Calculated properties

| crystal | system | theory | remark | result |
|---|---|---|---|---|
| cleavage of the Si–O bond by H₃PO₄ in water for the SiF₃-OSi(OSiH₃)₃ cluster model of SiO₂ | 3 further explicit waters, etchant at 1 mol/L, associative path | r2SCAN-D4/SMD//B3LYP-D4 | this method missed its lab check | Gibbs energy of the reactant complex relative to the separated reactants (25 °C) 14.2 kJ/mol; Gibbs energy of the first intermediate relative to the separated reactants (adduct, 25 °C) 7.6 kJ/mol; Gibbs energy of the second intermediate relative to the separated reactants (adduct, 25 °C) 34.4 kJ/mol; Gibbs energy of the third transition state relative to the separated reactants (Si-O breaks, 25 °C) 43.0 kJ/mol; Gibbs energy of the product complex relative to the separated reactants (25 °C) 21.3 kJ/mol |
| vapor-phase elimination of atomic Cl from GeCl(NH₂)₂ to give Ge(NH₂)₂ | - | ωB97M-V//ωB97X-D3(BJ) | not checked against measurements | bond dissociation energy at 0 K 1.97 eV |
| C₂H₅* dissociation into CH₃* and CH₂* on the TiN(100) surface | - | non-spin-polarized r2SCAN+rVV10//rev-vdW-DF2 in VASP | the same calculation in rev-vdW-DF2 missed its lab check; these minima needn't be the lowest | forward barrier from the local minimum just before the transition state 1.482 eV; reverse barrier from the local minimum just after the transition state 0.793 eV |
| 4H-SiC | Feᵢ defect, 4H polytype, charge +1, spin 3/2, about C3v symmetry, nucleus: Fe with 6 C at 2.08 to 2.37 Å and 6 Si at 2.15 to 2.48 Å, part of the defect and with the most spin | DFT-HSE06 | transition-metal guests' couplings missed their lab check; the orbital term is left out, and may be large | isotropic ⁵⁷Fe hyperfine coupling a -15.7 MHz; axial ⁵⁷Fe hyperfine coupling b (A∥ = a + 2b) 3.26 MHz |
| alpha-quartz SiO₂ | As_{Si}-Hᵢ complex, charge 0, C1 symmetry, atom: the defect's H, with 1 O as neighbours | DFT-r2SCAN | - | single-atom (Einstein) wavenumber (stiffest axis, with all other atoms held) 3475 cm-1; single-atom (Einstein) wavenumber (middle axis, with all other atoms held) 890 cm-1; single-atom (Einstein) wavenumber (softest axis, with all other atoms held) 642 cm-1 |
| cyclo[CH2CH2CHCHCH] adsorbed on Rh(111) | - | rev-vdW-DF2 | - | shortest bond from adsorbate C to surface Rh 2.12 Å; longest C-C bond length within the adsorbate 1.55 Å |
| clean Si0.75Ge0.25(001)-2×1, strained to the lattice of Si (−1.0%) | reaction SiH3CH3(g) → SiH2CH3* + H* (dissociative adsorption) at the two atoms of one dimer (bare Si and bare Si), 2.36 nm² cell | r2SCAN+rVV10 | one random arrangement of the alloy | length of the new Si-Si bond in the product 2.34 Å; length of the new H-Si bond in the product 1.49 Å |
| Cl-covered Ge(111) with one adatom bound to each topmost Ge | etch step (*Ge)3GeCl + H2O(g) + H2O(g) → (*Ge)3Ge(OH) + HCl(g) + H2O(g) (H2O replacing Cl, with a second H2O as the proton's relay), 1.25 nm² cell | HSE06-D3(BJ)//r2SCAN+rVV10 | not checked against measurements | co-adsorption energy of both molecules before reaction (negative if bound) -0.44 eV; reaction energy (from the separated reactants to the separated products) 0.62 eV; reaction energy (from the separated reactants to the adsorbed products, before desorption) -0.05 eV; desorption energy of both gaseous products 0.66 eV |